With r2SCAN, we obtain for CrCuSe2 (11-20) [No. 160] (film 5.5 angstroms in thickness) an average DOS within approximately ±0.2 eV of the Fermi level of 0.353 states/eV per atom, a spin polarization near the Fermi level of 100 % and a maximum spin magnetic moment on a single atom of 3.368 μB. With optB86b-vdW, we obtain for Ru2Si (001) [No. 62] (film 3.7 angstroms in thickness) an average DOS within approximately ±0.2 eV of the Fermi level of 0.856 states/eV per atom. With PBE, we obtain for CoFe3 (010) [No. 65] (film 6.0 angstroms in thickness) an average DOS within approximately ±0.2 eV of the Fermi level of 0.918 states/eV per atom, a spin polarization near the Fermi level of -58.45 % and a maximum spin magnetic moment on a single atom of 2.728 μB. Calculations on the (001) surface of rock-salt ZrN [Fm-3m] (15.9 Å film) with r2SCAN yield an average DOS within approximately ±0.2 eV of the Fermi level of 0.338 states/eV per atom. Calculations on a (10-10) thin film of TiAgGe (film thickness ~12 Å, plane indexed on the ordered lattice, Pd replacing the outermost Ag atoms) with WC yield an average DOS within approximately ±0.2 eV of the Fermi level of 0.732 states/eV per atom, a spin polarization near the Fermi level of 8.14 % and a maximum spin magnetic moment on a single atom of 0.912 μB. With PBE, we obtain for Ga2CO (11-20) [No. 156] (film 8.3 angstroms in thickness) (remark: doubtful) an average DOS within approximately ±0.2 eV of the Fermi level of 0.113 states/eV per atom. With PBEsol, we obtain for NiPdSi2 (110) [No. 99] (film 6.8 angstroms in thickness) an average DOS within approximately ±0.2 eV of the Fermi level of 0.327 states/eV per atom. With PW91, we obtain for Ga2NP [P3m1] an average DOS within approximately ±0.2 eV of the Fermi level of 0.077 states/eV per atom. With LDA, we obtain for V2Cl (001) [No. 21] (film 17.2 angstroms in thickness) an average DOS within approximately ±0.2 eV of the Fermi level of 1.473 states/eV per atom. Calculations on TaAlCSi [No. 160] with PBEsol yield an average DOS within approximately ±0.2 eV of the Fermi level of 0.261 states/eV per atom and a ⟨vF⟩ of 6.434 10⁵ m/s. Calculations on CoTa2 (101) [No. 140] (film 9.7 angstroms in thickness) with LDA yield an average DOS within approximately ±0.2 eV of the Fermi level of 1.113 states/eV per atom. Calculations on Pb3Ge2Si (11-20) [No. 156] (film 9.0 angstroms in thickness) with PW91 (remark: doubtful) yield an average DOS within approximately ±0.2 eV of the Fermi level of 0.144 states/eV per atom. Calculations on TaWS4 [Cm] with vdW-DF-cx yield an average DOS within approximately ±0.2 eV of the Fermi level of 0.409 states/eV per atom. Calculations on MoTiN (110) [No. 109] (film 7.4 angstroms in thickness) with r2SCAN+rVV10 yield an average DOS within approximately ±0.2 eV of the Fermi level of 0.779 states/eV per atom. With LDA, we obtain for a two-dimensional (2D) nanosheet of CuSnO2 [No. 99] (3L) (remark: doubtful) an average DOS within approximately ±0.2 eV of the Fermi level of 0.315 states/eV per atom. With PBEsol, we obtain for WNbVTaO8 (010) [No. 44] (film 10.2 angstroms in thickness) an average DOS within approximately ±0.2 eV of the Fermi level of 0.527 states/eV per atom.